First-principles data

crystal & space group & system & method & remark & surface energy per unit area [J/m²] \\
\hline
YLaO₃(112̄0) & #156 & 3.8-Å-thick slab & DFT-PBEsol & - & 1.03 \\
TaTiSi₄(010) & #38 & 5.3-Å-thick slab & AM05 & doubtful: it includes the strain energy of another functional's geometry & 2.24 \\
Mn₂SbBi(112̄0) & #187 & 4.2-Å-thick slab & SevenNet-l3i5 (machine-learned potential) & - & 0.68 \\
Hg₂As₃I(001) & #15 & 16.6-Å-thick slab & MS2 & doubtful: it includes the strain energy of another functional's geometry & 0.55 \\